Simulation summary

[r2SCAN] Ti3IrGa5 in P-62m: cell volume per atom = 15.7 Å³ per atom
[PBEsol] In5Ga2As7 in I-4m2: calculated E_g = 0.00 eV
[r2SCAN] MgCd3Se3Te in P3m1 (remark: without LO-TO splitting): highest-frequency Γ mode without LO–TO splitting = 286 cm⁻¹
[PET-OMAD-S (machine-learned potential)] α′-Ag3In, +1% strain along [111], no Poisson relaxation: min. optical phonon freq. at Γ (imag. as negative) = 88.79 cm⁻¹
[r2SCAN] Na3WO3F3 in R3: unit-cell edge length a = 5.591 Å, c-axis lattice parameter = 14.60 Å, crystallographic density D_x = 4.510 g/cm3, average nearest-neighbor distance = 2.026 Å, average bond length from Na to its 6 closest atoms = 2.346 Å
[r2SCAN+D4] Lu3CuO6 in P-1 (remark: doubtful): directional harmonic mean hole mass ⟨1/m_h*⟩⁻¹ = 1.335 m0
[GFN1-xTB (tight binding)] niobium metal (Nb) in Im-3m, -1% isotropic strain within the (001) plane: energy difference ΔE with respect to the unstrained lattice = 1.410 meV atom⁻¹, direction-averaged in-plane stress σ_ip (positive for tension) = -1.285 GPa
[r2SCAN] NaLiCdO2 in P3m1, +1.5% isotropic strain within the (11-20) plane (remark: without LO-TO splitting): highest-frequency Γ mode without LO–TO splitting = 499 cm⁻¹
[PBEsol] InGa3AsBi3 in Amm2: cell volume per atom = 30.8 Å³ per atom
[r2SCAN+SOC] Sc4In3N7 in R3m, -4.5% strain along [0001], no Poisson relaxation: calculated E_g = 1.26 eV
[MACE-MPA-0 (machine-learned potential)] Nb3Cu2AuZn6 in Cmmm: bulk modulus K = 138 GPa
[optB86b-vdW] molybdenum sesquioxide (Mo2O3) in R-3c, ε_[11-20] = +1.5%, uniaxial: calculated E_g = 0.00 eV